Computed values

With r2SCAN+rVV10, we obtain for the reaction B-C + H2O → B-OH + H-C of one molecule with one B-C bond in amorphous SiBCN network in which 8% of the atoms are hydrogen (simulation cell Si28B24N54C8H10) (at one 1.64 Å bond picked for a low transition state and for a low product, with the attacked B bonded to 1 N and 2 C, and the leaving C to 2 B and 2 Si at angles of 91°, 117° and 121° to the bond) (remark: this method missed its lab check on reaction energies; the glass is a bond-switching model; this glass's gap and easiest reactions may be those of defects; the molecule splits at another bond first) a free energy of reaction (each gas at 1 bar, 25 °C) of -1.94 eV, a free energy of reaction (each gas at 1 bar, 400 °C) of -1.28 eV and a free energy of reaction (each gas at 1 bar, 900 °C) of -0.42 eV.

Calculations on a Zn interstitial defect in γ-InSe with HSE06 hybrid DFT (remark: a lower state may be missing; a charge may not be stable; this method missed its lab check) yield a transition level above valence band (+2/+1) of 0.93 eV, a transition level below conduction band (+2/+1) of 0.23 eV, a transition level above valence band (+1/0) of 1.05 eV and a transition level below conduction band (+1/0) of 0.10 eV.